{"formula": "[Fe(CH2N4)(OH)(H2O)4]2+ cation in aqueous media", "case": "octahedral, sextet, ligand bound by 1 ring N, protonated at ring N; ligand, in any protonation state: tetrazolate", "xc": "B3LYP-D4/C-PCM with no outer waters", "highest harmonic wavenumber [cm-1]": 3812}